When an O atom (bonded to 1 In, 1 Ga and 1 Zn; 3.05 Å from the defect) at interstitial H (charge -1; as a hydroxyl; nearest metals Ga at 2.4 Å, Zn at 2.5 Å, Ga at 3.1 Å, Ga at 3.6 Å and Zn at 3.6 Å) in amorphous InGaZnO4 of low density (5.24 g/cm³) is calculated with r2SCAN (remark: not checked against measurements; a learned potential made the glass; it may ionize in a larger cell; metals trap two of the electrons, and in HSE06 such forms are almost never as stable as charge +1; includes a lasting rearrangement of the glass; without the cell's charged background, about 0.2 eV higher per unit of positive charge; with the core hole its sign may differ), the initial-state O 1s core-level shift (CLS) from the mean O binding energy in the defect-free film is -0.28 eV and the initial-state contribution to the O 1s binding energy shift, referenced to the same atom with no defect present is -0.04 eV.

When an O atom (bonded to 1 In and 3 Zn; 2.70 Å from the defect) at an O vacancy (charge 0; the missing O was bonded to 1 Ga and 3 Zn; nearest metals Zn at 1.4 Å, Ga at 1.6 Å, Zn at 2.0 Å, Zn at 2.0 Å and Ga at 3.1 Å) in amorphous In-Ga-Zn oxide (In:Ga:Zn = 1:3:2) is calculated with r2SCAN (remark: not checked against measurements; a learned potential made the glass; with the core hole its sign may differ), the initial-state O 1s core-level shift (CLS) from the mean O binding energy in the defect-free film is -0.28 eV and the initial-state contribution to the O 1s binding energy shift, referenced to the same atom with no defect present is 0.43 eV.

We ran r2SCAN on an O atom (bonded to 4 Zn; 3.17 Å from the defect) at an O vacancy (charge 0; the missing O was bonded to 2 In, 1 Ga and 1 Zn; nearest metals Ga at 1.7 Å, In at 2.1 Å, In at 2.4 Å, Zn at 2.7 Å and Zn at 2.9 Å) in amorphous In-Ga-Zn oxide (In:Ga:Zn = 2:1:3) (remark: not checked against measurements; a learned potential made the glass; it may ionize in a larger cell; with the core hole its sign may differ) and found that its initial-state O 1s core-level shift (CLS) from the mean O binding energy in the defect-free film is 0.42 eV and its initial-state contribution to the O 1s binding energy shift, referenced to the same atom with no defect present is 0.14 eV.

We ran r2SCAN on an O atom (bonded to 3 In and 1 Zn; 2.79 Å from the defect) at interstitial H (charge -1; as H on metal; nearest metals Zn at 1.6 Å, Ga at 1.8 Å, In at 3.0 Å, In at 3.2 Å and Zn at 3.3 Å) in amorphous multicomponent oxide with In, Ga and Zn cations in a mole ratio of 2:1:1 (remark: not checked against measurements; a learned potential made the glass; usually not the lowest form at this charge; without the cell's charged background, about 0.2 eV higher per unit of positive charge; with the core hole its sign may differ) and found that its initial-state O 1s core-level shift (CLS) from the mean O binding energy in the defect-free film is 0.91 eV and its initial-state contribution to the O 1s binding energy shift, referenced to the same atom with no defect present is -0.31 eV.

When an O atom (bonded to 3 Ga; 2.12 Å from the defect) at an O vacancy (charge +2; the missing O was bonded to 1 In and 2 Ga; nearest metals In at 1.9 Å, Ga at 2.0 Å, Ga at 2.1 Å, In at 3.3 Å and In at 3.4 Å) in amorphous In-Ga oxide (In:Ga = 1:2) is calculated with r2SCAN (remark: not checked against measurements; a learned potential made the glass; includes a lasting rearrangement of the glass; without the cell's charged background, about 0.2 eV higher per unit of positive charge; with the core hole its sign may differ), the initial-state O 1s core-level shift (CLS) from the mean O binding energy in the defect-free film is -0.13 eV and the initial-state contribution to the O 1s binding energy shift, referenced to the same atom with no defect present is 0.65 eV.

We ran r2SCAN on an O atom (bonded to 1 Ga and 3 Zn; 3.19 Å from the defect) at interstitial H (charge -1; as a hydroxyl; nearest metals Zn at 2.4 Å, Zn at 2.5 Å, Zn at 2.6 Å, In at 2.8 Å and Zn at 3.1 Å) in amorphous multicomponent oxide with In, Ga and Zn cations in a mole ratio of 1:1:2 (remark: not checked against measurements; a learned potential made the glass; it may ionize in a larger cell; metals trap two of the electrons, and in HSE06 such forms are almost never as stable as charge +1; without the cell's charged background, about 0.2 eV higher per unit of positive charge; with the core hole its sign may differ) and found that its initial-state O 1s core-level shift (CLS) from the mean O binding energy in the defect-free film is 0.59 eV and its initial-state contribution to the O 1s binding energy shift, referenced to the same atom with no defect present is -0.05 eV.

We ran r2SCAN on an O atom (bonded to 4 In; 2.91 Å from the defect) at an O vacancy holding one H (charge +1; as H on metal; the missing O was bonded to 3 In; nearest metals In at 2.1 Å, In at 2.1 Å, In at 2.1 Å, Ga at 3.5 Å and In at 3.8 Å) in amorphous multicomponent oxide with In, Ga and Zn cations in a mole ratio of 3:1:1 (remark: not checked against measurements; a learned potential made the glass; without the cell's charged background, about 0.2 eV higher per unit of positive charge; with the core hole its sign may differ) and found that its initial-state O 1s core-level shift (CLS) from the mean O binding energy in the defect-free film is 0.43 eV and its initial-state contribution to the O 1s binding energy shift, referenced to the same atom with no defect present is 0.16 eV.

We ran r2SCAN on an O atom (bonded to 1 In, 1 Ga and 2 Zn; 3.42 Å from the defect) at an O vacancy holding one H (charge -1; as H on metal; the missing O was bonded to 1 In, 2 Ga and 1 Zn; nearest metals Ga at 1.8 Å, In at 2.0 Å, In at 2.2 Å, Zn at 2.5 Å and In at 3.2 Å) in amorphous multicomponent oxide with In, Ga and Zn cations in a mole ratio of 1:2:1 (remark: not checked against measurements; a learned potential made the glass; the structure isn't a minimum in HSE06; metals trap two of the electrons, and in HSE06 such forms are almost never as stable as charge +1; without the cell's charged background, about 0.2 eV higher per unit of positive charge; with the core hole its sign may differ) and found that its initial-state O 1s core-level shift (CLS) from the mean O binding energy in the defect-free film is 0.59 eV and its initial-state contribution to the O 1s binding energy shift, referenced to the same atom with no defect present is 0.38 eV.

We ran r2SCAN on an O atom (bonded to 1 In, 1 Ga and 2 Zn; 3.48 Å from the defect) at interstitial H (charge +1; as a hydroxyl; nearest metals In at 2.5 Å, In at 2.7 Å, Zn at 2.8 Å, In at 2.9 Å and In at 3.0 Å) in amorphous In-Ga-Zn oxide (In:Ga:Zn = 5:1:3) (remark: not checked against measurements; a learned potential made the glass; without the cell's charged background, about 0.2 eV higher per unit of positive charge; with the core hole its sign may differ) and found that its initial-state O 1s core-level shift (CLS) from the mean O binding energy in the defect-free film is -0.09 eV and its initial-state contribution to the O 1s binding energy shift, referenced to the same atom with no defect present is 0.00 eV.

When an O atom (bonded to 3 In and 1 Zn; 2.90 Å from the defect) at interstitial H (charge +1; as a hydroxyl; nearest metals Zn at 2.2 Å, In at 2.6 Å, In at 2.7 Å, In at 2.8 Å and In at 2.9 Å) in amorphous multicomponent oxide with In, Ga and Zn cations in a mole ratio of 10:1:1 is calculated with r2SCAN (remark: not checked against measurements; a learned potential made the glass; without the cell's charged background, about 0.2 eV higher per unit of positive charge; with the core hole its sign may differ), the initial-state O 1s core-level shift (CLS) from the mean O binding energy in the defect-free film is -0.19 eV and the initial-state contribution to the O 1s binding energy shift, referenced to the same atom with no defect present is 0.20 eV.

When an O atom (bonded to 2 In and 1 Zn; 3.03 Å from the defect) at an O vacancy (charge 0; the missing O was bonded to 1 In, 1 Ga and 1 Zn; nearest metals Ga at 1.6 Å, Zn at 1.7 Å, In at 2.3 Å, In at 3.0 Å and Zn at 3.1 Å) in amorphous multicomponent oxide with In, Ga and Zn cations in a mole ratio of 4:2:3 is calculated with r2SCAN (remark: not checked against measurements; a learned potential made the glass; with the core hole its sign may differ), the initial-state O 1s core-level shift (CLS) from the mean O binding energy in the defect-free film is -0.11 eV and the initial-state contribution to the O 1s binding energy shift, referenced to the same atom with no defect present is 0.09 eV.

When an O atom (bonded to 1 In, 1 Ga and 2 Zn; 3.50 Å from the defect) at interstitial H (charge -1; as a hydroxyl; nearest metals Zn at 2.5 Å, Ga at 2.6 Å, Zn at 2.6 Å, Zn at 2.6 Å and In at 2.7 Å) in amorphous In-Ga-Zn oxide (In:Ga:Zn = 3:1:2) is calculated with r2SCAN (remark: not checked against measurements; a learned potential made the glass; it may ionize in a larger cell; metals trap two of the electrons, and in HSE06 such forms are almost never as stable as charge +1; includes a lasting rearrangement of the glass; without the cell's charged background, about 0.2 eV higher per unit of positive charge; with the core hole its sign may differ), the initial-state O 1s core-level shift (CLS) from the mean O binding energy in the defect-free film is 0.36 eV and the initial-state contribution to the O 1s binding energy shift, referenced to the same atom with no defect present is -0.12 eV.

When an O atom (neighbours Ga at 1.83 Å (which has 4 O), Zn at 1.95 Å (4 O), Zn at 2.04 Å (4 O), Zn at 2.10 Å (5 O)) in Ga-Zn-O in the amorphous phase (Ga:Zn at. ratio 1:5) (non-defective cell, melt-quench realization 2) is calculated with r2SCAN (remark: not checked against measurements; a learned potential made the glass), the initial-state O 1s core-level shift (CLS) from the mean O binding energy in the defect-free film is 0.01 eV.

We ran r2SCAN on an O atom (bonded to 4 Zn; 3.74 Å from the defect) at an O vacancy holding one H (charge +1; as H on metal; the missing O was bonded to 2 Ga and 1 Zn; nearest metals Ga at 1.7 Å, Zn at 2.9 Å, Ga at 3.0 Å, Zn at 3.4 Å and Zn at 3.4 Å) in Ga-Zn-O in the amorphous phase (Ga:Zn at. ratio 1:2) (remark: not checked against measurements; a learned potential made the glass; without the cell's charged background, about 0.2 eV higher per unit of positive charge; with the core hole its sign may differ) and found that its initial-state O 1s core-level shift (CLS) from the mean O binding energy in the defect-free film is -0.28 eV and its initial-state contribution to the O 1s binding energy shift, referenced to the same atom with no defect present is -0.08 eV.

We ran r2SCAN on an O atom (neighbours Zn at 1.93 Å (which has 4 O), Zn at 2.03 Å (4 O), Zn at 2.11 Å (4 O), In at 2.15 Å (5 O); 2.37 Å from the defect) at an O vacancy holding one H (charge -1; as H on metal; the missing O was bonded to 1 In and 3 Zn; nearest metals Zn at 1.5 Å, Zn at 2.0 Å, Zn at 2.1 Å, In at 2.1 Å and In at 3.5 Å) in amorphous In-Zn oxide (In:Zn = 1:3) (remark: not checked against measurements; a learned potential made the glass; it may ionize in a larger cell; metals trap two of the electrons, and in HSE06 such forms are almost never as stable as charge +1; without the cell's charged background, about 0.2 eV higher per unit of positive charge; with the core hole its sign may differ) and found that its initial-state O 1s core-level shift (CLS) from the mean O binding energy in the defect-free film is -0.23 eV and its initial-state contribution to the O 1s binding energy shift, referenced to the same atom with no defect present is -0.35 eV.